Computed values

Formula  Symmetry  Method  Modulus of rigidity [GPa]  Modulus of elasticity in tension [GPa]
monoclinic ZnSb4O9  P2/c  r²SCAN  43  111
orthorhombic Zn2Ga2O5  Cmcm  r²SCAN  32  83
hexagonal Zr5ZnSn3  P6_3/mcm  r²SCAN  74  183
β-Sr2GeN2  -  r2SCAN+rVV10  40  100
monoclinic Cr3Te2S2  C2/m  r²SCAN  31  79
tetragonal SrCo2B2  I4/mmm  r²SCAN  75  184
Ga4SnSb2Te  I-42m  r²SCAN  30  75
tetragonal ordered BeTe0.5Se0.5  I-42d  r2SCAN+rVV10  49  120
monoclinic Zr2SeS2  C2/m  r²SCAN  47  117
orthorhombic RbLuCdTe3  Cmcm  r2SCAN+rVV10  15  37
orthorhombic perovskite yttrium indium oxide  -  r2SCAN+rVV10  65  173
monoclinic ordered Hg0.5Cd0.5O  C2/m  r2SCAN+rVV10  23  62